First-principles data

Y5RhAu4(110) surface [P4/mmm] (t_film = 7.5 Å) was studied in DFT-LDA, where its D(E) averaged from about 0.2 eV below to about 0.2 eV above EF equals 0.748 states/eV per atom. TiNbMo4Ru2(11-20) surface [R-3m] (t_film = 8.8 Å) was studied in GGA-PBEsol, where its D(E) averaged from about 0.2 eV below to about 0.2 eV above EF equals 0.960 states/eV per atom. Within HISS, Au5Ag6Ga(001) surface [Immm] (t_film = 11.9 Å) is found to have a D(E) averaged from about 0.2 eV below to about 0.2 eV above EF of 0.260 states/eV per atom. Within optB88-vdW, a slab model of the (101) surface of TaRu3Ge2 (thickness ≈ 11 Å, indices referred to the ordered cell, Pd substituted for the outermost Ru) is found to have a D(E) averaged from about 0.2 eV below to about 0.2 eV above EF of 0.563 states/eV per atom. A slab model of the (110) surface of HfTa2Mn3 (approximately 9 Å thick) was studied in GGA-PBEsol, where its D(E) averaged from about 0.2 eV below to about 0.2 eV above EF equals 0.925 states/eV per atom, its spin polarisation of the electronic states near the Fermi level equals -33.81 % and its largest atomic spin magnetic moment equals 1.691 μB. Ba5Sr4 [I4/mmm] was studied in GGA-PBEsol, where its D(E) averaged from about 0.2 eV below to about 0.2 eV above EF equals 1.177 states/eV per atom, its modulus of rigidity (Hill average) equals 6.08 GPa, its E_Hill equals 15.32 GPa, its elastic stiffness c11 equals 13.28 GPa, its elastic stiffness c12 equals 9.56 GPa and its elastic stiffness c13 equals 9.24 GPa. Within r2SCAN+SOC, Sc2AuAl3(10-10) surface [P6_3/mmc] (t_film = 4.6 Å) is found to have a D(E) averaged from about 0.2 eV below to about 0.2 eV above EF of 0.909 states/eV per atom. The (100) surface of Ba2Mg6In [C2/m] (15.9 Å film) was studied in HSE (remark: doubtful), where its D(E) averaged from about 0.2 eV below to about 0.2 eV above EF equals 0.479 states/eV per atom. Within PBEsol+D3(BJ), UIrSi3(100) surface [I4mm] (t_film = 6.2 Å) is found to have a D(E) averaged from about 0.2 eV below to about 0.2 eV above EF of 1.648 states/eV per atom, a spin polarisation of the electronic states near the Fermi level of 63.71 % and a largest atomic spin magnetic moment of 2.062 μB. Within r2SCAN+rVV10, the (010) surface of Nb2CoSi2 [C2/m] (5.5 Å film) is found to have a D(E) averaged from about 0.2 eV below to about 0.2 eV above EF of 0.888 states/eV per atom. Within SOGGA, the (10-10) surface of Zr3Pt2PdZn3 [P-62m] (6.2 Å film) is found to have a D(E) averaged from about 0.2 eV below to about 0.2 eV above EF of 0.929 states/eV per atom. Within r²SCAN, Ag8Al(100) surface [I4/mmm] (t_film = 12.8 Å) (remark: doubtful) is found to have a D(E) averaged from about 0.2 eV below to about 0.2 eV above EF of 0.276 states/eV per atom.